First-principles data

VGa (space group P4/mmm) was studied in r²SCAN, where its D_calc equals 7.16 g/cm^3, its signed distance to the hull of all other phases (positive above) equals 31 meV/atom, its cohesive energy equals 4.03 eV per atom and its DOS at E_F equals 0.60 per eV per atom.